Simulation summary

Within r2SCAN, SrMg₂S₃ (P3̄m1) (at 600 K) is found to have a median free path of the heat carriers of 4.9 nm, a median v_g of heat-carrying phonons of 2.8 km s⁻¹ and a median phonon scattering time for heat-carrying modes of 2.0 ps.